Calculated properties

1. CsLiHgF6 (P312): DFT-r2SCAN lowest Γ-point phonon frequency excluding acoustic modes (imaginary reported as negative) -165.5 cm-1
2. MnFe2Ni3 (P4/mmm): PBEsol+DMFT computed energy band gap 0.0 eV
3. Sr2In2O5, thin film exposing the (100) face, about 14 Å thick (on the ordered crystal's own axes): DFT-HSE06 computed energy band gap 2.6 eV
4. NbRuRhAl(110) surface (P4mm), 6.3 Å film: DFT-PBEsol computed energy band gap 0.0 eV
5. Hf2CSi (P6_3/mmc): DFT (LDA) computed energy band gap 0.0 eV
6. Hf6NiSe2 (P31m), neutral hydrogen interstitial, 27-atom cell, from the pure elements: DFT-r2SCAN defect formation energy -0.2 eV
7. Sc2Se (P-3m1), tellurium at the selenium position, 1 in 9: DFT-r2SCAN a-axis lattice constant 3.664 angstrom, c 5.995 angstrom, mean dopant-site bond length (CN = 6) 2.831 angstrom, atomic volume change ΔΩ/Ω0 1.963 %
8. NaCl-type InSe: HISS computed energy band gap 0.0 eV [measured: InSe (ε and β): band gap = 1.25 eV (298 K, direct, approximate)]